DFT results

Cs₄HgGa₁₂Sb₆P₄ (space group I4̄3m, No. 217), temperature: 900, bands: hse06, carriers: electrons, doping: 19 by r2SCAN's bands fitted to HSE06's (with spin-orbit coupling) => bandgap of the input band structure (HSE06 with SOC) 1.35 eV